Calculated properties

crystal; space group; case; functional; result; measured
La₄MgOS₆; P6₃mc; Cu-on-Mg substitution, on 1 of 4 sublattice sites; DFT (PBE); "lattice parameter a 9.514 Å; length of lattice vector c 6.875 Å; doped-site bond distance d_avg, averaged over the 6 nearest neighbours 2.734 Å; volume change per atom -0.296 %"; -
ZnFe15; Pm-3m; -; r2SCAN meta-GGA; lattice parameter a 5.736 Å; -
WTiSe₂Te₂; P3m1; -; rev-vdW-DF2; "lattice parameter a 3.492 Å; length of lattice vector c 13.43 Å"; -
Bi₂OS₂; -; Sn-on-Bi substitution (4-fold site) in a sheet, on 1 of 8 sublattice sites; DFT (PBEsol); "lattice parameter a 3.892 Å; z_max − z_min of the atomic positions 11.27 Å; doped-site bond distance d_avg, averaged over the 4 nearest neighbours 2.236 Å; areal strain based on area per atom -1.178 %"; -
GeSi5; P-1; Sb substituting for Ge, 1 in 4; DFT (PBE); "lattice parameter a 3.920 Å; lattice constant b 6.795 Å; length of lattice vector c 10.32 Å; doped-site bond distance d_avg, averaged over the 4 nearest neighbours 2.599 Å; volume change per atom 1.552 %"; -
SnS₂; Fd3̄m; -; DFT (PBEsol); "lattice parameter a 10.34 Å; mass density 4.390 g/cm3; mean nearest-neighbor separation 2.570 Å; closest atom–atom distance 2.570 Å"; SnS2 (P-3m1): density 4.5 g/cm³ (288 to 298 K)
Ru2GeSi; P21; -; DFT (PBE); "lattice parameter a 4.807 Å; lattice constant b 4.816 Å; length of lattice vector c 4.825 Å"; -
WGeSi; -; (010)-oriented slab, thickness ≈ 8 Å, indexed as {001} in the underlying tetragonal cell; DFT (PBE); "lattice parameter a 4.648 Å; lattice constant b 4.654 Å; mean nearest-neighbor separation 2.594 Å; z_max − z_min of the atomic positions 7.200 Å"; -